Calculated properties

compound  space group  case  functional  result  experiment
(0001) Na3As-type Na$_{3}$Sb surface  -  19.1 Å film  DFT-r2SCAN  calculated band gap 1.02 eV  bulk Na3Sb (α, P63/mmc): band gap = 1.1 eV
KLaSiS$_{4}$  P2$_{1}$/m, No. 11  substitutional Ba impurity at the La site, 1 in 4  DFT-r2SCAN  lattice constant a 6.767 Å; lattice constant b 6.425 Å; lattice constant c 8.856 Å; mean distance from the doped site to its 6 nearest neighbours 3.156 Å; change in volume per atom 1.209 %  -
(11$\bar{2}$0) InGaBi$_{2}$ surface  R$\bar{3}$m, No. 166  8.5 Å film  DFT-PBE  surface energy 0.32 J/m²  -
Na$_{2}$LiGaAs$_{2}$  Cmce, No. 64  -  DFT-HSE06  calculated widest gap near the Fermi level 1.371 eV; calculated gap between filled and empty levels 1.371 eV  -